Calculated properties

compound, space group, functional, result
AlNi4Fe, "C2/m, monoclinic", r2SCAN, mean Bader effective charge QB of Fe 0.44 e; mean Bader effective charge QB of Ni -0.60 e; mean Bader effective charge QB of Al 1.94 e
Ce2Te4O11Cl2, "P-1, triclinic", r2SCAN, mean Bader effective charge QB of Ce 2.52 e; mean Bader effective charge QB of Te 2.40 e; mean Bader effective charge QB of Cl -0.69 e; mean Bader effective charge QB of O -1.20 e
Ba2CdO6H6, "P21/c, monoclinic", r2SCAN, mean Bader effective charge QB of Ba 1.64 e; mean Bader effective charge QB of Cd 1.30 e; mean Bader effective charge QB of O -1.31 e; mean Bader effective charge QB of H 0.55 e
Bi2Sc2Rb2S, "I4/mmm, tetragonal", r2SCAN+rVV10, mean Bader effective charge QB of Rb 0.72 e; mean Bader effective charge QB of Sc 1.61 e; mean Bader effective charge QB of Bi -1.58 e; mean Bader effective charge QB of S -1.50 e
Bi2AgTi6, "P-62m, hexagonal", r2SCAN, mean Bader effective charge QB of Ti 0.97 e; mean Bader effective charge QB of Ag -2.28 e; mean Bader effective charge QB of Bi -1.76 e
Ga6Ni5Sc3, "Pmmn, orthorhombic", r2SCAN, mean Bader effective charge QB of Sc 1.58 e; mean Bader effective charge QB of Ni -0.78 e; mean Bader effective charge QB of Ga -0.14 e
Cu2Pt5Pd5, "C2/m, monoclinic", r2SCAN, mean Bader effective charge QB of Pd 0.05 e; mean Bader effective charge QB of Pt -0.22 e; mean Bader effective charge QB of Cu 0.42 e
ZrSc3C2Te2, "P3m1, trigonal", r2SCAN, mean Bader effective charge QB of Sc 1.67 e; mean Bader effective charge QB of Zr 1.78 e; mean Bader effective charge QB of C -2.22 e; mean Bader effective charge QB of Te -1.18 e
Pu3UNa4Se8, "R-3m, rhombohedral", r2SCAN+rVV10, mean Bader effective charge QB of Na 0.86 e; mean Bader effective charge QB of U 1.88 e; mean Bader effective charge QB of Pu 1.70 e; mean Bader effective charge QB of Se -1.30 e
Ca2Rh3Ga5, Ibam, r2SCAN, mean Bader effective charge QB of Ca 1.39 e; mean Bader effective charge QB of Rh -1.01 e; mean Bader effective charge QB of Ga 0.05 e
Ca2SnBi, P4/mmm, r2SCAN+rVV10, mean Bader effective charge QB of Ca 1.34 e; mean Bader effective charge QB of Sn -1.34 e; mean Bader effective charge QB of Bi -1.34 e
C12H23Al2NO, P-1, r2SCAN+rVV10, mean Bader effective charge QB of N -1.63 e; mean Bader effective charge QB of H 0.03 e; mean Bader effective charge QB of Al 2.40 e; mean Bader effective charge QB of C -0.22 e; mean Bader effective charge QB of O -1.26 e
Rh4LuB4, "I41/acd, tetragonal", r2SCAN, mean Bader effective charge QB of Lu 1.82 e; mean Bader effective charge QB of Rh -0.35 e; mean Bader effective charge QB of B -0.11 e
Sc2ZrAl, I-4m2, r2SCAN, mean Bader effective charge QB of Sc 0.96 e; mean Bader effective charge QB of Zr -0.22 e; mean Bader effective charge QB of Al -1.70 e
Au3Cu2Ba, "P6/mmm, hexagonal", r2SCAN, mean Bader effective charge QB of Ba 1.35 e; mean Bader effective charge QB of Cu 0.16 e; mean Bader effective charge QB of Au -0.56 e
Pt8LaSrB2, "P6/mmm, hexagonal", r2SCAN, mean Bader effective charge QB of Sr 1.41 e; mean Bader effective charge QB of La 1.77 e; mean Bader effective charge QB of Pt -0.48 e; mean Bader effective charge QB of B 0.32 e
AuRaF6, "P-1, triclinic", r2SCAN, mean Bader effective charge QB of Ra 1.82 e; mean Bader effective charge QB of Au 1.89 e; mean Bader effective charge QB of F -0.62 e
T2-phase Nb5GeB2, -, r2SCAN, mean Bader effective charge QB of Nb 0.85 e; mean Bader effective charge QB of Ge -1.49 e; mean Bader effective charge QB of B -1.38 e
BaMgZnSi2, I-4m2, r2SCAN, mean Bader effective charge QB of Ba 1.20 e; mean Bader effective charge QB of Mg 1.53 e; mean Bader effective charge QB of Zn -0.01 e; mean Bader effective charge QB of Si -1.36 e
Sn3WNb12, "Pmmm, orthorhombic", r2SCAN, mean Bader effective charge QB of Nb 0.35 e; mean Bader effective charge QB of W -1.19 e; mean Bader effective charge QB of Sn -1.01 e
Li4Ag4Al, I4/mmm, r2SCAN, mean Bader effective charge QB of Li 0.85 e; mean Bader effective charge QB of Ag -0.86 e; mean Bader effective charge QB of Al 0.05 e
Hg4As2O7, Pnma, r2SCAN, mean Bader effective charge QB of Hg 0.65 e; mean Bader effective charge QB of As 2.77 e; mean Bader effective charge QB of O -1.16 e
Mg2Er, "P63/mmc, hexagonal", r2SCAN, mean Bader effective charge QB of Er 0.87 e
Ru6V5Nb, "Cmmm, orthorhombic", r2SCAN, mean Bader effective charge QB of Nb 1.18 e; mean Bader effective charge QB of V 1.11 e; mean Bader effective charge QB of Ru -1.12 e